DFT results

Formula; Space group; Functional; Total energy per atom referenced to the wurtzite (B4) structure [meV atom⁻¹]
rock-salt gallium nitride; No. 225; PBEsol; 438.6